First-principles data

## gaseous SiCl3(OAc), name: (acetato)trichlorosilane
CCSD(T)//ωB97X-D3(BJ) results
remark: not checked against measurements
vertical ionization energy: 11.06 eV
adiabatic IE: 10.40 eV
adiabatic electron affinity EA_ad: 0.53 eV
vertical detachment energy (VDE) of the anion: 2.73 eV

## gaseous CrCp(OH), name: (cyclopentadienyl)(hydroxo)chromium
B2GP-PLYP-D3(BJ)//ωB97X-D3(BJ) results
remark: not checked against measurements
vertical ionization energy: 6.84 eV
adiabatic IE: 6.39 eV
adiabatic electron affinity EA_ad: 0.58 eV
vertical detachment energy (VDE) of the anion: 1.19 eV

## gaseous IrH(chd), name: (1,3-cyclohexadiene)hydridoiridium
CCSD(T)//ωB97X-D3(BJ) results
remark: not checked against measurements
vertical ionization energy: 7.82 eV
adiabatic IE: 7.67 eV
vertical electron affinity: 0.33 eV
adiabatic electron affinity EA_ad: 0.60 eV
vertical detachment energy (VDE) of the anion: 0.64 eV

## gaseous Ti(vinyl)(NMe2)3, name: tris(dimethylamido)(vinyl)titanium
PBE0-D3(BJ)//ωB97X-D3(BJ) results
remark: not checked against measurements
vertical ionization energy: 7.55 eV
adiabatic ionization energy (rearranged cation): 6.90 eV
adiabatic electron affinity EA_ad: 0.50 eV
vertical detachment energy (VDE) of the anion: 1.00 eV

## gaseous Cr(CO)5(NCMe), name: (acetonitrile)pentacarbonylchromium
PBE0-D3(BJ)//ωB97X-D3(BJ) results
remark: not checked against measurements; the double hybrid and the other functionals disagree
vertical ionization energy: 7.35 eV
adiabatic IE: 7.09 eV

## gaseous C5Me5H, name: pentamethylcyclopentadiene
CCSD(T)//ωB97X-D3(BJ) results
vertical ionization energy: 7.53 eV
adiabatic IE: 7.29 eV

## gaseous LaCl2(NEt2), name: dichloro(diethylamido)lanthanum
PBE0-D3(BJ)//ωB97X-D3(BJ) results
remark: not checked against measurements
vertical ionization energy: 8.06 eV
adiabatic IE: 7.27 eV
vertical electron affinity: 0.90 eV
adiabatic electron affinity EA_ad: 0.97 eV
vertical detachment energy (VDE) of the anion: 1.11 eV

## gaseous Ga(SMe)3, name: tris(methanethiolato)gallium
CCSD(T)//ωB97X-D3(BJ) results
remark: not checked against measurements
vertical ionization energy: 8.99 eV
adiabatic IE: 8.71 eV
adiabatic electron affinity EA_ad: 0.82 eV
vertical detachment energy (VDE) of the anion: 2.07 eV

## gaseous VCl3(NHtBu), name: (tert-butylamido)trichlorovanadium
PBE0-D3(BJ)//ωB97X-D3(BJ) results
remark: not checked against measurements; the double hybrid and the other functionals disagree
vertical ionization energy: 8.60 eV

## gaseous LaH(tBu)2, name: bis(tert-butyl)hydridolanthanum
B2GP-PLYP-D3(BJ)//ωB97X-D3(BJ) results
remark: not checked against measurements
vertical ionization energy: 6.95 eV
adiabatic IE: 6.09 eV
vertical electron affinity: 0.29 eV
EA (adiabatic, to the rearranged anion): 0.55 eV
vertical detachment energy of the rearranged anion: 0.62 eV

## gaseous RhCp(CO)(thf), name: carbonyl(cyclopentadienyl)(tetrahydrofuran)rhodium
r2SCAN-D4//ωB97X-D3(BJ) results
remark: not checked against measurements
vertical ionization energy: 6.21 eV
adiabatic IE: 5.96 eV
electron affinity (adiabatic, anion in loosely held pieces): 0.95 eV

## gaseous Pt(MeCp)Me2(NH2), name: amidodimethyl(methylcyclopentadienyl)platinum
r2SCAN-D4//ωB97X-D3(BJ) results
remark: not checked against measurements
vertical ionization energy: 7.66 eV
adiabatic IE: 6.62 eV
EA (adiabatic, to the rearranged anion): 1.08 eV
vertical detachment energy of the rearranged anion: 2.66 eV